1. β-Si3N4(0001) with 6.0 NH2 and 6.0 NH per nm², after adsorbing 1.3 HF per nm², 1.50 nm² cell: HSE06//r²SCAN+rVV10 energy of the slab's highest occupied electronic state, with the vacuum level at zero -5.30 eV, conduction band minimum of the slab relative to vacuum -0.83 eV
2. H-terminated Si(110) (one H per surface Si atom), etch step (*Si)(*SiH)SiF2 + H2O2(g) → (*Si)SiF2(OH) + *SiH(OH) (H2O2 breaking the Si-Si chain bond; once the site has reacted with 1 HF), 1.25 nm² surface cell: r²SCAN+rVV10 (remark: its k-points omit Γ, so the gap may be too wide) position of the slab's highest filled level prior to reaction, with the vacuum level set to zero -5.50 eV, vacuum-aligned LUMO level of the starting slab -3.45 eV, position of the slab's highest occupied electronic level after the step and loss of any gaseous product (vacuum level set to zero) -5.30 eV, position of the slab's lowest empty electronic level after the step and loss of any gaseous product (vacuum level set to zero) -3.26 eV
3. (0001) face of alpha-quartz SiO2 bearing 9.7 geminal silanols per square nanometer, etch step (*O)2SiCl2 + HF(g) → (*O)SiCl2F + *OH (HF breaking the Si-O back bond), 1.44 nm² surface cell: r²SCAN+rVV10 position of the slab's highest filled level prior to reaction, with the vacuum level set to zero -8.15 eV, vacuum-aligned LUMO level of the starting slab -1.89 eV, Δμ⊥ per cell (initial surface → TS, outward positive) -0.14 e Å
4. hydroxylated monoclinic HfO2(-111), with 2.3 terminal OH and 2.3 bridging OH per nm², after replacing 1.5 OH per nm² by F, 1.31 nm² cell: HSE06//r²SCAN+rVV10 energy of the slab's highest occupied electronic state, with the vacuum level at zero -7.83 eV, conduction band minimum of the slab relative to vacuum -1.90 eV
5. (100) germanium with a 2×1 dimer reconstruction and every dimer atom singly H-terminated, etch step (*Ge)2(*GeH)GeH + H2O(g) + H2O(g) → (*Ge)(*GeH)GeH(OH) + *GeH + H2O(g) (H2O breaking the Ge-Ge back bond, with a second H2O as the proton's relay), 1.28 nm² surface cell: r²SCAN+rVV10 (remark: its k-points omit Γ, so the gap may be too wide) position of the slab's highest filled level prior to reaction, with the vacuum level set to zero -4.93 eV, vacuum-aligned LUMO level of the starting slab -3.54 eV, position of the slab's highest occupied electronic level after the step and loss of any gaseous product (vacuum level set to zero) -5.25 eV
6. initially clean w-ZnO(10-10) after exchanging 3.0 O per nm² for 2 Cl each, 1.34 nm² surface cell: r²SCAN+rVV10 (remark: a rebuilt layer, which a real surface needn't reach) energy of the slab's highest occupied electronic state, with the vacuum level at zero -6.38 eV, conduction band minimum of the slab relative to vacuum -5.02 eV
7. (10-14) MgCl2, 1.56 nm² surface cell: HSE06-D3(BJ)//r²SCAN+rVV10 energy of the slab's highest occupied electronic state, with the vacuum level at zero -8.43 eV, conduction band minimum of the slab relative to vacuum -1.74 eV
8. uncovered MgO (100) crystal face, etch step PF3(g) → F (on 2 Mg) + PF2 (on 2 Mg and 1 O) (PF3 breaking its P-F bond), 1.41 nm² surface cell: r²SCAN+rVV10 position of the slab's highest filled level prior to reaction, with the vacuum level set to zero -5.47 eV, vacuum-aligned LUMO level of the starting slab -1.40 eV